PBEsol run on tetragonal Mn-Pt compound Mn₃Pt₂ [P4/mmm, No. 123] (remark: not the ground state; doubtful) finished: V/N = 13.6 A^3/atom
WC run on trigonal Al₂BP₃ [P3m1, No. 156], +2% uniaxial strain along [0001] finished: total energy per atom referenced to zero strain = 4.538 meV per atom, σ (uniaxial, tension positive) = 4.156 GPa
PBEsol run on hexagonal Ca₃IrAl₃Si₂ (calcium iridium aluminum silicide) [P6̄2m, No. 189] finished: ρ(300 K) = 47.9 μΩ·cm
r2SCAN run on rhombohedral CaGeF₆ [R3̄m, No. 166] finished: D_calc = 4.089 g cm⁻³, average nearest-neighbor distance = 1.893 Å, lattice constant a = 6.937 Å, unit cell dimension c = 6.628 Å, minimum distance from Ca to any other atom = 2.580 Å